- Ag3P11 [Cm], -1.5% biaxial strain in the (001) plane: r²SCAN CBM effective mass 0.48 m_0
- Al₂TeSe₄ [C2/m, No. 12]: r²SCAN+D3(BJ) CBM effective mass 0.30 m_0
- CuAgSbO₃ [Pc, No. 7], at 10 GPa: r²SCAN CBM effective mass 1.63 m_0
- Pb2Zn3S5 [R3m], at 3 GPa: LDA CBM effective mass 0.80 m_0